Simulation summary

Q: What does DFT-LDA give for CrSn₄ [#229]?
A: The density of states within about 0.2 eV of the Fermi level is 0.599 states/eV per atom, the spin polarisation near the Fermi level is 33.41 % and the largest spin moment on one atom is 2.651 μB.

Q: What does DFT (PBEsol) give for CuAg₂C₃N₃S₃ [#8] (+3.6% biaxial strain in the (001) plane, other dimensions held) (remark: without LO-TO splitting)?
A: The top optical phonon is 2153 cm-1.

Q: What does hybrid DFT (HSE06) give for CdAlSbSe [#160] (-3% biaxial strain in the (0001) plane)?
A: The volume is 27.8 Å³/atom.

Q: What does r2SCANh give for Sr₃Al₂As₃P [#5]?
A: The calculated smallest direct gap is 2.035 eV.

Q: What does r2SCAN+rVV10 give for MgGeTe₂ [#186]?
A: The hole mass (harmonic mean over directions) is 0.400 m_e.

Q: What does DFT-LDA give for Ru₂AlSn [#123]?
A: The calculated band gap is 0.00 eV.

Task: estimate the BEEF-vdW result for MgGa2Se2Te2 [C2].
Answer: mean electron mass 0.17 m_e

Q: What does DFT-LDA give for B₆P (boron subphosphide) [#166] (at 15 GPa)?
A: The calculated smallest direct gap is 2.463 eV.